First-principles data

When the reaction [C2H2O2]H* + RuO4 → [C2H2O2]ORuO2(OH)* at a full inhibitor layer of acetic acid (bound by AcOH + OH* → C2H3O2* + H2O; 0.7 per nm²) on methyl-terminated amorphous SiO2 with residual OH (2.8 Si-CH3 and 1.4 OH per nm²), a model of SiOCH (1.45 nm² cell) is calculated with rev-vdW-DF2//r²SCAN+rVV10 (remark: not checked against measurements; one patch of a glass that a learned potential made; the slab may have a lower form), the transition-state energy referenced to the reactants at infinite separation is 0.88 eV, the activation energy from the adsorbed state is 1.34 eV and the ΔE_rxn (separated reactants → adsorbed products) is -0.57 eV.